Simulation summary

formula	case	theory	remark	N 1s core-level binding energy (CLBE, from the surface's pre-adsorption vacuum level, aligned to one measured peak) [eV]	ΔBE(N 1s) vs. the substrate peak [eV]
β-Si3N4(0001) with 6.0 OH and 6.0 NH per nm²	N atom (in C8H25N4Zr; bonded to 2 C and Zr; accepting an H bond from O; one of 3 alike) of reacted Zr(NMe2)4 (turned into C8H25N4Zr (with H from the slab, on O)), coverage 0.67 per nm²	HSE06 ΔSCF on r²SCAN+rVV10 geometries	its lab check passed, but had no case like this; the surface is metastable, as it has a lower form; other products may be lower	403.40	0.50